At the DD-r²SCAN level, vanadium (V, which isn't a vacancy) on Ga's site in InGaZnO4 (space group P2/m) (with its cations ordered, in its lowest form at each charge) (remark: not checked against measurements) shows a relaxation volume in charge state 0 of 2.1 Å³.
At the DD-r²SCAN level, B incorporated on the Si sublattice paired with B incorporated on the Si sublattice in 4H-SiC (ground-state configuration in each charge state) (remark: the pair may not be bound; not checked against measurements) shows a ΔV_rel (q = -2, EF = EV) of -11.6 Å³, a relaxation volume ΔV_rel of the -2 charge state, Fermi energy at the conduction band edge of -12.6 Å³, a slope of defect formation energy vs. (001) biaxial tensile strain, charge state -2, Fermi level at VBM of 381 meV/%, a strain sensitivity of the defect formation energy under [100] uniaxial tensile stress, signed minimum over orientations (q = -2, Fermi level at VBM) of 149 meV/% and a strain coefficient of the formation energy (tension positive) for uniaxial loading along [100] with free lateral relaxation, most positive over orientations, charge -2, Fermi level at EV of 154 meV/%.
At the HSE06 level, a vacancy on the Hf sublattice paired with Ti incorporated on the Hf sublattice in HfO2 (space group Pca21) (ground-state configuration in each charge state) (remark: not checked against measurements) shows a ΔV_rel (q = -2, EF = EV) of 3.1 Å³, a relaxation volume ΔV_rel of the -2 charge state, Fermi energy at the conduction band edge of 0.3 Å³, a slope of defect formation energy vs. (001) biaxial tensile strain, charge state -2, Fermi level at VBM of 66 meV/% and a first derivative of the defect formation energy with respect to tensile strain, [100] uniaxial stress, q = -2, Fermi level pinned at the top of the valence band of 92 meV/%.
According to HSEsol, a vacancy on the Mg sublattice in MgO (ground-state configuration in each charge state) (remark: not checked against measurements) has a ΔV_rel (q = -2, EF = EV) of 4.3 Å³, a relaxation volume ΔV_rel of the -2 charge state, Fermi energy at the conduction band edge of -16.0 Å³, a slope of defect formation energy vs. (001) biaxial tensile strain, charge state -2, Fermi level at VBM of -65 meV/% and a first derivative of the defect formation energy with respect to tensile strain, [110] uniaxial stress, q = -2, Fermi level pinned at the top of the valence band of -30 meV/%.
According to DD-r²SCAN, an O self-interstitial in baddeleyite (ZrO2) (ground-state configuration in each charge state) (remark: not checked against measurements) has a ΔV_rel (q = +2, EF = EV) of 3.2 Å³, a relaxation volume ΔV_rel of the +2 charge state, Fermi energy at the conduction band edge of 3.8 Å³, a slope of defect formation energy vs. (001) biaxial tensile strain, charge state +2, Fermi level at VBM of -67 meV/% and a first derivative of the defect formation energy with respect to tensile strain, [100] uniaxial stress, q = +2, Fermi level pinned at the top of the valence band of 22 meV/%.
At the r2SCAN level, W incorporated on the Al sublattice in corundum (Al2O3) (ground-state configuration in each charge state) (remark: not checked against measurements) shows a relaxation volume in charge state 0 of 9.8 Å³.
At the r2SCAN level, off-center Cl on the Y site in YSi (space group Cmcm) shows a relaxation volume in a 192-site supercell of 3.0 Å³, a distance from the point-defect atom to the closest silicon atom of 2.44 angstrom, an off-centre displacement of the Cl defect atom from its site of 1.13 angstrom and a QTAIM charge of the Cl defect atom of -0.85 e.
At the r2SCAN level, Ru on Ir's site next to a vacancy of Ir in fcc Ir (space group Fm-3m) (in the lowest form on its migration path) (remark: a rival form or path lies close; the same calculation in PBEsol missed its lab check) shows a defect relaxation volume of -6.1 Å³.
At the PBEsol level, a H interstitial in Al (in the lowest-lying minimum on its diffusion path) (remark: a rival form or path lies close; this method missed its lab check) shows a defect relaxation volume of 4.3 Å³.
According to RPBE, the Si–vacancy pair in Ru (in the lowest-lying minimum on its diffusion path) (remark: a rival form or path lies close; the same calculation in PBEsol missed its lab check) has a defect relaxation volume of -5.0 Å³.
At the PBEsol level, Cd incorporated on the Ti sublattice in B1 TiC (remark: not checked against measurements) shows a defect relaxation volume of 6.6 Å³, a formation energy sensitivity to equibiaxial tensile strain in the (001) plane, ∂E_form/∂ε of -171 meV/% and a strain coefficient of the formation energy for uniaxial stress along [100], tension positive of -70 meV/%.
According to r2SCAN, Mg incorporated on the Ga sublattice paired with C incorporated on the O sublattice in beta-Ga2O3 (space group C2/m) (ground-state configuration in each charge state) (remark: the pair may not be bound; not checked against measurements) has a ΔV_rel (q = -2, EF = EV) of 13.4 Å³ and a relaxation volume ΔV_rel of the -2 charge state, Fermi energy at the conduction band edge of -1.1 Å³.
At the r2SCAN level, the Al–vacancy pair in bcc Ta (in the lowest-lying minimum on its diffusion path) (remark: a rival form or path lies close; the same calculation in PBEsol missed its lab check) shows a defect relaxation volume of -10.9 Å³.
At the HSE06 level, substitutional Cr in Ge (ground-state configuration in each charge state) shows a ΔV_rel (q = -1, EF = EV) of 4.3 Å³, a relaxation volume ΔV_rel of the -1 charge state, Fermi energy at the conduction band edge of -3.8 Å³, a (dE_f/dε_∥)_min over orientations, (001) biaxial strain, tension positive, q = -1, EF = E_VBM of -67 meV/%, a largest (most positive) strain derivative of the formation energy among defect orientations, (001) biaxial tension, charge state -1, Fermi level at the valence band maximum of -5 meV/%, a strain sensitivity of the defect formation energy under [110] uniaxial tensile stress, signed minimum over orientations (q = -1, Fermi level at VBM) of -80 meV/% and a strain coefficient of the formation energy (tension positive) for uniaxial loading along [110] with free lateral relaxation, most positive over orientations, charge -1, Fermi level at EV of 14 meV/%.
At the HSE06 level, Al incorporated on the Sn sublattice in rutile SnO2 (ground-state configuration in each charge state) (remark: not checked against measurements) shows a ΔV_rel (q = -1, EF = EV) of -7.4 Å³, a relaxation volume ΔV_rel of the -1 charge state, Fermi energy at the conduction band edge of -16.2 Å³, a slope of defect formation energy vs. (001) biaxial tensile strain, charge state -1, Fermi level at VBM of 78 meV/% and a first derivative of the defect formation energy with respect to tensile strain, [100] uniaxial stress, q = -1, Fermi level pinned at the top of the valence band of 16 meV/%.
According to r2SCAN, a vacancy on the Y sublattice in bixbyite Y2O3 (ground-state configuration in each charge state) (remark: not checked against measurements) has a ΔV_rel (q = -3, EF = EV) of 13.6 Å³, a relaxation volume ΔV_rel of the -3 charge state, Fermi energy at the conduction band edge of 0.5 Å³, a slope of defect formation energy vs. (001) biaxial tensile strain, charge state -3, Fermi level at VBM of -125 meV/%, a strain sensitivity of the defect formation energy under [110] uniaxial tensile stress, signed minimum over orientations (q = -3, Fermi level at VBM) of -94 meV/% and a strain coefficient of the formation energy (tension positive) for uniaxial loading along [110] with free lateral relaxation, most positive over orientations, charge -3, Fermi level at EV of -7 meV/%.
At the HSE06 level, a H interstitial paired with B incorporated on the Si sublattice in sinoite (Si2N2O) (ground-state configuration in each charge state) (remark: not checked against measurements) shows a ΔV_rel (q = +1, EF = EV) of -12.0 Å³ and a relaxation volume ΔV_rel of the +1 charge state, Fermi energy at the conduction band edge of -2.7 Å³.
According to r2SCAN, Cu on Ga's site in CuAu-I ordered InGaAs2 (space group P-4m2) (an ordered alloy, in its lowest form at each charge) (remark: not checked against measurements) has a ΔV_rel (q = -1, EF = EV) of -6.3 Å³, a relaxation volume ΔV_rel of the -1 charge state, Fermi energy at the conduction band edge of -21.7 Å³, a slope of defect formation energy vs. (001) biaxial tensile strain, charge state -1, Fermi level at VBM of 5 meV/% and a uniaxial-stress strain coefficient of the formation energy along [100], indexed in the tetragonal cell, tensile strain positive, q = -1, Fermi energy at the valence-band edge of 3 meV/%.
According to r2SCAN, a W interstitial in CoSi2 (space group Fm-3m) has a relaxation volume in a 192-site supercell of 14.5 Å³, a distance from the point-defect atom to the closest silicon atom of 2.48 angstrom and a QTAIM charge of the W defect atom of 0.32 e.
At the PBEsol level, a Ru interstitial in InP (in the lowest-lying minimum on its diffusion path) (remark: a rival form or path lies close; the same calculation in r2SCAN missed its lab check) shows a relaxation volume in charge state 0 of 11.1 Å³.
According to r2SCAN, a Si self-interstitial in NbSi2 (space group P6222) (in an interstitial hole (non-split), lowest formation energy among the sites found) has a relaxation volume in a 162-site supercell of 17.5 Å³.
According to DD-r²SCAN, substitutional Mo in Si (ground-state configuration in each charge state) has a relaxation volume in charge state 0 of 6.1 Å³, a dE_f/dε for biaxial strain in the (001) plane, tension positive, q = 0 of -48 meV/% and a formation energy change per unit tensile strain under [110] uniaxial stress, defect charge 0 of -22 meV/%.
According to r2SCAN, a C interstitial in TaN (space group P-6m2) (another low-lying site, C displaces N and occupies its site, adjacent to 6 Ta (host N off the lattice sites), 0.03 Å from the nearest ideal N site) (remark: rough, from a coarse k-mesh) has a defect relaxation volume of 13.4 Å³.
At the r2SCAN level, a vacancy on the P sublattice paired with N incorporated on the P sublattice in GaP (ground-state configuration in each charge state) (remark: not checked against measurements) shows a ΔV_rel (q = +3, EF = EV) of -0.3 Å³, a relaxation volume ΔV_rel of the +3 charge state, Fermi energy at the conduction band edge of -9.4 Å³, a (dE_f/dε_∥)_min over orientations, (001) biaxial strain, tension positive, q = +3, EF = E_VBM of -44 meV/%, a largest (most positive) strain derivative of the formation energy among defect orientations, (001) biaxial tension, charge state +3, Fermi level at the valence band maximum of 24 meV/%, a strain sensitivity of the defect formation energy under [110] uniaxial tensile stress, signed minimum over orientations (q = +3, Fermi level at VBM) of -46 meV/% and a strain coefficient of the formation energy (tension positive) for uniaxial loading along [110] with free lateral relaxation, most positive over orientations, charge +3, Fermi level at EV of 16 meV/%.
According to r2SCAN, off-center C on the Ni site in Ni2Al3 (space group P-3m1) has a relaxation volume in a 180-site supercell of -2.6 Å³, a distance from the point-defect atom to the closest aluminum atom of 1.95 angstrom, an off-centre displacement of the C defect atom from its site of 0.69 angstrom and a QTAIM charge of the C defect atom of -2.74 e.
According to r2SCAN, Cu on W's site next to a vacancy of W in W (space group Im-3m) (in the lowest form on its migration path) (remark: the same calculation in PBEsol missed its lab check) has a defect relaxation volume of -8.6 Å³.
At the DD-r²SCAN level, a W interstitial in GaAs (ground-state configuration in each charge state) shows a ΔV_rel (q = +1, EF = EV) of 9.6 Å³, a relaxation volume ΔV_rel of the +1 charge state, Fermi energy at the conduction band edge of 27.8 Å³, a slope of defect formation energy vs. (001) biaxial tensile strain, charge state +1, Fermi level at VBM of -51 meV/%, a strain sensitivity of the defect formation energy under [110] uniaxial tensile stress, signed minimum over orientations (q = +1, Fermi level at VBM) of -34 meV/% and a strain coefficient of the formation energy (tension positive) for uniaxial loading along [110] with free lateral relaxation, most positive over orientations, charge +1, Fermi level at EV of -17 meV/%.
At the r2SCAN level, a Na interstitial in HfSiO4 (space group I41/amd) (in the lowest-lying minimum on its diffusion path) (remark: not checked against measurements) shows a ΔV_rel (q = +1, EF = EV) of 7.9 Å³ and a relaxation volume ΔV_rel of the +1 charge state, Fermi energy at the conduction band edge of 11.8 Å³.
At the DD-r²SCAN level, a H interstitial in A-type La2O3 (ground-state configuration in each charge state) (remark: not checked against measurements) shows a ΔV_rel (q = +1, EF = EV) of 5.5 Å³, a relaxation volume ΔV_rel of the +1 charge state, Fermi energy at the conduction band edge of 6.0 Å³, a slope of defect formation energy vs. (001) biaxial tensile strain, charge state +1, Fermi level at VBM of -71 meV/%, a strain sensitivity of the defect formation energy under [100] uniaxial tensile stress, signed minimum over orientations (q = +1, Fermi level at VBM) of -48 meV/% and a strain coefficient of the formation energy (tension positive) for uniaxial loading along [100] with free lateral relaxation, most positive over orientations, charge +1, Fermi level at EV of 4 meV/%.
At the r2SCAN level, substitutional Be in Mo (remark: the same calculation in PBEsol missed its lab check) shows a defect relaxation volume of -5.0 Å³, a formation energy sensitivity to equibiaxial tensile strain in the (110) plane, ∂E_form/∂ε of 95 meV/% and a strain coefficient of the formation energy for uniaxial stress along [100], tension positive of 43 meV/%.
According to r2SCAN, oxygen trapped by the titanium vacancy in TiB2 (space group P6/mmm) (O at a site neighboring 2 B) (remark: rough, from a coarse k-mesh) has a defect relaxation volume of 3.5 Å³.
According to r2SCAN, Pd incorporated on the Ni sublattice in NiSi (space group Pnma) has a relaxation volume in a 192-site supercell of 6.1 Å³, a distance from the point-defect atom to the closest silicon atom of 2.35 angstrom and a QTAIM charge of the Pd defect atom of -0.93 e.